Computed values

crystal; symmetry; system; method; remark; computed band gap [eV]
Fe4USi4; I4/m, No. 87; -; MS0; not the ground state; 0.0
Nb3CrN4; R-3m; on the lattice of Hf3CrN4; PBEsol+DMFT; -; 0.0
Sr3AsClBr2; P4/mmm, No. 123; (001) in-plane biaxial strain of +1%; HSE06; -; 2.3
Ta2Pb2BaO8; R3m, No. 160; -; LDA; -; 3.6
MgCdZn4Se6; P3m1; -2.25% uniaxial strain along [1-100], other dimensions held; HSE06; -; 2.0
Ag2HgSnSe4; Pmn21; -1% uniaxial strain along [001]; r2SCAN; -; 0.0
C6H5NO3; P2_1/m, No. 11; under 1 GPa pressure; DD-PBE0; -; 5.0
ordered Zn0.25Hg0.75Te; Amm2, No. 38; -; optB88-vdW; -; 0.0
Ga2B4N3P3; P3m1, No. 156; -; HSEsol; -; 0.0
Hg3SeTe2; Cm; Imm2 order; SCAN+rVV10; -; 0.0
ordered Mg0.4Zn0.6S0.6Te0.4; R3m, No. 160; -; PBEsol; -; 0.6
Ca2Pd6Ga; C2/m; +2% uniaxial strain along [100], other dimensions held; r2SCAN; -; 0.0
Ag2CaS2; P-3m1, No. 164; under 5 GPa pressure; GW (G0W0 from HSE06); -; 2.2
Sn3S4Se2; -; sheet, +1.5% biaxial strain in its plane; HSE06@PBE; -; 1.8
In2Se; C2/m, No. 12; (100) in-plane biaxial strain of +2.4%; PBEsol; -; 0.0
Cd2K2STeSe; Cm, No. 8; (001) in-plane biaxial strain of -1.5%; PBE0; -; 2.8